First-principles data

A random alloy of GaP0.933N0.067 (P63mc, hexagonal) was studied in r2SCAN, where its mean nearest neighbour distances (Ga–P) equals 2.36 Å and its mean nearest neighbour distances (Ga–N) equals 2.06 Å.
A random alloy of Sc0.733Hf0.267Ru (Pm-3m, cubic) was studied in r2SCAN, where its mean nearest neighbour distances (Sc–Ru) equals 2.78 Å and its mean nearest neighbour distances (Hf–Ru) equals 2.76 Å.
A random alloy of Ge0.119Ti0.881O2 (P42/mnm) was studied in r2SCAN, where its mean nearest neighbour distances (Ge–O) equals 1.90 Å and its mean nearest neighbour distances (Ti–O) equals 1.96 Å.
Within r2SCAN, a random alloy of Sr4Hf1.857Ti1.143O10 (I4/mmm, tetragonal) is found to have a mean nearest neighbour distances (Hf–O) of 2.07 Å and a mean nearest neighbour distances (Ti–O) of 1.98 Å.
A random alloy of CdGeAsP (I-42d) was studied in r2SCAN+rVV10, where its mean nearest neighbour distances (Cd–As) equals 2.63 Å, its mean nearest neighbour distances (Cd–P) equals 2.56 Å, its mean nearest neighbour distances (Ge–As) equals 2.42 Å and its mean nearest neighbour distances (Ge–P) equals 2.34 Å.
A random alloy of Ga0.733Ru0.267As (F-43m) was studied in r2SCAN, where its mean nearest neighbour distances (Ga–As) equals 2.46 Å and its mean nearest neighbour distances (Ru–As) equals 2.37 Å.
Within r2SCAN, a random alloy of Hf0.75Cr0.25N (Fm-3m, cubic) is found to have a mean nearest neighbour distances (Hf–N) of 2.24 Å and a mean nearest neighbour distances (Cr–N) of 2.19 Å.
A random alloy of Ti3Al0.5Ge0.5C2 (P63/mmc, hexagonal) was studied in r2SCAN, where its mean nearest neighbour distances (Ti–Al) equals 2.82 Å, its mean nearest neighbour distances (Ti–Ge) equals 2.81 Å, its mean nearest neighbour distances (Al–Al) equals 3.02 Å, its mean nearest neighbour distances (Al–Ge) equals 3.06 Å and its mean nearest neighbour distances (Ge–Ge) equals 3.19 Å.